InGa5As6 (Cm), (010) surface, 12.2 Å slab by LDA (remark: doubtful: it includes the strain energy of another functional's geometry) => surface energy per unit area 0.78 J/m2
WSn2 (P6222), (0001) surface, 12.5 Å slab by r²SCAN => surface energy per unit area 0.94 J/m2
Ag2NiSn (P4/nmm), (100) surface, 6.3 Å slab by PBEsol => surface energy per unit area 1.15 J/m2
AgCuAs2S2 (Pmn21), (100) surface, 3.9 Å slab by PBE+D3 (remark: doubtful: it includes the strain energy of another functional's geometry) => surface energy per unit area 0.52 J/m2
LaFe2Ge2 (I4/mmm), (100) surface, 10.2 Å slab by optB88-vdW (remark: doubtful: it includes the strain energy of another functional's geometry) => surface energy per unit area 1.96 J/m2
SnHfO4 (Cmmm), (100) surface, 6.8 Å slab by MACE-MPA-0 (machine-learned potential) => surface energy per unit area 0.76 J/m2
Fe5PtNi4 (Pmmm), (110) surface, 4.2 Å slab by MACE-MPA-0 (machine-learned potential) => surface energy per unit area 1.79 J/m2
GaAl5P2As4 (Cm), (010) surface, 12.0 Å slab by RPBE (remark: doubtful: it includes the strain energy of another functional's geometry) => surface energy per unit area 0.73 J/m2
Nb2CN (P3m1), (11-20) surface, 4.9 Å slab by PBE (remark: doubtful: it includes the strain energy of another functional's geometry) => surface energy per unit area 1.38 J/m2
B27 TiSi, (001) surface, 10.0 Å slab by PBE => surface energy per unit area 2.42 J/m2
ZrTiN (Pmn21), (100) surface, 4.8 Å slab by r²SCAN (remark: doubtful: it includes the strain energy of another functional's geometry) => surface energy per unit area 2.38 J/m2
GeSiO4 (C2221), (110) surface, 10.0 Å slab by MACE-MPA-0 (machine-learned potential) => surface energy per unit area 1.06 J/m2
SnSiO4 (Pmn21), (100) surface, 8.9 Å film by SevenNet-l3i5 (machine-learned potential) => surface energy per unit area 1.04 J/m2
Y2Pd2Pb (P4/mbm), (100) surface, 11.6 Å slab by rev-vdW-DF2 (remark: doubtful: it includes the strain energy of another functional's geometry) => surface energy per unit area 1.33 J/m2
chalcopyrite MgSiAs2 (I-42d), (110) surface, 8.4 Å film by SevenNet-l3i5+D3(BJ) (machine-learned potential) => surface energy per unit area 0.85 J/m2
FeB-type YNi, (001) surface, 5.4 Å slab by PBE (remark: doubtful: it includes the strain energy of another functional's geometry) => surface energy per unit area 1.25 J/m2